First-principles data

compound & symmetry & case & theory & volume [Å³ per atom] \\
\hline
Zr2Ir2BiSb & P-4m2 & - & HSE06 & 21.4 \\
BaMgZnGa2 & I-4m2 & +1% uniaxial strain along [110] & HSE06 & 24.3 \\
hexagonal YHBrI & #186 & under an applied pressure of 1 GPa & SCAN+rVV10 & 23.5 \\
hexagonal YWB$_{4}$ & #191 & - & PET-OMat-S (machine-learned potential) & 10.1 \\
tetragonal LuScZnIn & #139 & - & SG4 & 21.0 \\
orthorhombic Mo$_{2}$PtCu & #25 & - & optPBE-vdW & 14.9 \\
Sn3Si7 & I-4m2 & - & MACE-MPA-0 (machine-learned potential) & 24.2 \\
Sc2Co3Ga & R-3m & at 5 GPa & CHGNet 0.3.0 (machine-learned potential) & 13.7 \\
tetragonal YAuInAl$_{4}$ & #123 & - & r2SCAN & 19.9 \\
tetragonal ZrTi$_{2}$CuGa$_{2}$ & #139 & - & BEEF-vdW & 16.4 \\
orthorhombic Ti$_{6}$NbMo$_{2}$Ni$_{3}$ & #65 & - & HSE06 & 14.8 \\
monoclinic ordered Hf$_{0.75}$Zr$_{0.25}$O$_{2}$ & #12 & - & PET-OMat-S (machine-learned potential) & 12.8 \\